Simulation summary

Calculations on the neutral Sn_i defect in Sn2CGe (P-4m2, No. 115) (32-site supercell, all Δμ = 0 relative to the elemental phases) with PBE yield a formation energy of 1.98 eV.